DFT results

gallium mononitride, Mn_{Ga}-N_{i} associate, charge -1, spin 2, about Cs symmetry, nucleus: Ga with 4 N at 1.85 to 1.94 Å, 3.36 Å from the atom with the most spin, mean of 2 alike | HSE (remark: the isotropic part lacks core polarization) | ⁶⁹Ga principal hyperfine coupling constant (smallest in magnitude): 12.5 MHz | intermediate-magnitude principal value of the ⁶⁹Ga hyperfine tensor: 13.4 MHz | principal value of A(⁶⁹Ga) with the greatest magnitude: 16.0 MHz
zinc-blende GaP (F-43m), P on Ga's site, charge +1, spin 1/2, about C3v symmetry, nucleus: Ga with 4 P at 2.34 to 2.36 Å, 2.34 Å from the atom with the most spin, mean of 3 alike | HSE (remark: the isotropic part lacks core polarization) | ⁶⁹Ga principal hyperfine coupling constant (smallest in magnitude): -29.8 MHz | intermediate-magnitude principal value of the ⁶⁹Ga hyperfine tensor: -33.8 MHz | principal value of A(⁶⁹Ga) with the greatest magnitude: -35.7 MHz
gallium monoarsenide, Ta_{i} center, charge +1, spin 1, about C3v symmetry, nucleus: Ga with 4 As at 2.39 to 2.61 Å and 1 Ta at 2.52 Å, 2.52 Å from the atom with the most spin | HSE (remark: the isotropic part lacks core polarization) | ⁶⁹Ga principal hyperfine coupling constant (smallest in magnitude): -129 MHz | intermediate-magnitude principal value of the ⁶⁹Ga hyperfine tensor: -129 MHz | principal value of A(⁶⁹Ga) with the greatest magnitude: -129 MHz
β-Ga2O3 (C2/m), Li on Ga's site next to Ti on Ga's site, charge 0, spin 1/2, on the Ga site with 4 O at a mean 1.84 Å and the Ga site with 6 O at a mean 2.00 Å, about C1 symmetry, nucleus: Ga with 6 O at 1.92 to 2.08 Å, 2.01 Å from the atom with the most spin | HSE (remark: the isotropic part lacks core polarization) | ⁶⁹Ga principal hyperfine coupling constant (smallest in magnitude): -56.1 MHz | intermediate-magnitude principal value of the ⁶⁹Ga hyperfine tensor: -56.8 MHz | principal value of A(⁶⁹Ga) with the greatest magnitude: -57.7 MHz
indium gallium zinc oxide (P2/m), V_{O}-V_{O} associate, Ga and Zn ordered in rows, charge +1, spin 1/2, on the O site with 3 In and 1 Zn at a mean 2.12 Å and the O site with 3 In and 1 Zn at a mean 2.12 Å, about C2h symmetry, nucleus: Ga with 5 O at 1.88 to 2.15 Å, 3.62 Å from the atom with the most spin, mean of 4 alike | HSE (remark: this charge is never the stable one; the isotropic part lacks core polarization) | ⁶⁹Ga principal hyperfine coupling constant (smallest in magnitude): 14.9 MHz | intermediate-magnitude principal value of the ⁶⁹Ga hyperfine tensor: 15.1 MHz | principal value of A(⁶⁹Ga) with the greatest magnitude: 15.5 MHz
germanium, Ga_{Ge}-S_{Ge} associate, at the measured lattice, charge 0, spin 1/2, about C3v symmetry, nucleus: Ga with 3 Ge at 2.43 Å and 1 S at 2.52 Å, part of the defect, 4.03 Å from the atom with the most spin | HSE (remark: the cell is far too small for this state; sensitive to the k-mesh; the isotropic part lacks core polarization) | ⁶⁹Ga principal hyperfine coupling constant (smallest in magnitude): 12.9 MHz | intermediate-magnitude principal value of the ⁶⁹Ga hyperfine tensor: 12.9 MHz | principal value of A(⁶⁹Ga) with the greatest magnitude: 20.4 MHz